Calculations on Cu₂HgGeTe₄ (Aem2) with PET-MAD-S 1.6 (machine-learned potential) yield a bulk modulus of 47 GPa.
Calculations on NiCuZn₂Se₄ (I-42m) with PET-OMat-S (machine-learned potential) yield a bulk modulus of 60 GPa.
With r²SCAN, we obtain for FeNi2Al4 (I4/mmm) a bulk modulus of 140 GPa.
Calculations on WMn₂AlB₄ (Pmmm) (cell parameters taken from CrMn₂AlB₄) with MACE-MPA-0 (machine-learned potential) yield a bulk modulus of 330 GPa.
Calculations on MgRhCo₂C (P4/mmm) with SevenNet-0 (machine-learned potential) yield a bulk modulus of 167 GPa.
With PET-MAD-S 1.6 (machine-learned potential), we obtain for Ag₂SiTe₃ (Imm2) a bulk modulus of 45 GPa.
With PBEsol, we obtain for Y2CoCrO6 (R-3) a bulk modulus of 209 GPa.
With SevenNet-0 (machine-learned potential), we obtain for MgZrIrIn (F-43m) a bulk modulus of 138 GPa.
With MACE-MPA-0 (machine-learned potential), we obtain for TiCoNi4Al8 (P2/m) a bulk modulus of 137 GPa.
Calculations on BePbN2 (I-42d) (on the lattice of BeGeN2) with MACE-MPA-0 (machine-learned potential) yield a bulk modulus of 353 GPa.
Calculations on AgAl₂S₄ (P-42m) with r²SCAN yield a bulk modulus of 46 GPa.
Calculations on Pt16BiSb (C2/m) with PET-OMat-S (machine-learned potential) yield a bulk modulus of 205 GPa.
With HSE06, we obtain for Nb₂V₂B₃ (C2/m) a bulk modulus of 206 GPa.
Calculations on NbCu (P4/mmm) with MACE-MPA-0 (machine-learned potential) yield a bulk modulus of 157 GPa.
Calculations on LaMnTiPb₂ (I-4m2) with MACE-MPA-0 (machine-learned potential) (remark: not the ground state) yield a bulk modulus of 60 GPa.
Calculations on Hf₂Zr₄RuSn₂ (Amm2) with r²SCAN yield a bulk modulus of 119 GPa.
Calculations on Cr₅NiTe₈ (P2/m) with PET-OMat-S (machine-learned potential) yield a bulk modulus of 47 GPa.
With SevenNet-l3i5+D3(BJ) (machine-learned potential), we obtain for Mg₃SiS₂F₆ (P-3m1) a bulk modulus of 67 GPa.
With MACE-MPA-0 (machine-learned potential), we obtain for In2SnS4 (Cmcm) a bulk modulus of 58 GPa.
Calculations on V₅MoC₄ (P4/m) with GFN1-xTB (tight binding) yield a bulk modulus of 168 GPa.
With PET-OMat-S (machine-learned potential), we obtain for Ag₂NiSn (P3m1) a bulk modulus of 80 GPa.
Calculations on Zr2NbCo2 (Immm) with HSE06 yield a bulk modulus of 164 GPa.
Calculations on Mg3Co4Ga (P4/mmm) with MACE-MPA-0 (machine-learned potential) yield a bulk modulus of 98 GPa.
With r²SCAN, we obtain for Mn2SiGe (P21) a bulk modulus of 139 GPa.
Calculations on MgSc₂ZrO₆ (R3) with r²SCAN yield a bulk modulus of 173 GPa.
With PET-OMat-S (machine-learned potential), we obtain for GaBAs₂ (R3m) a bulk modulus of 84 GPa.
With SevenNet-0 (machine-learned potential), we obtain for GdRu₂GeSi (I4mm) a bulk modulus of 130 GPa.
With PBEsol, we obtain for Ti₂MnF₉ (P-3m1) a bulk modulus of 90 GPa.
Calculations on C₂₈F₁₄S₂ (P-1) with rVV10 yield a bulk modulus of 13 GPa.
With PET-MAD-S 1.6 (machine-learned potential), we obtain for TaIr₃Mg₂ (P4/mmm) (at 5 GPa) a bulk modulus of 173 GPa.
Calculations on Pt2AuAl (P4/mmm) with PBEsol yield a bulk modulus of 212 GPa.
With PBEsol, we obtain for BaO₆Br₂ (C2/c) a bulk modulus of 21 GPa.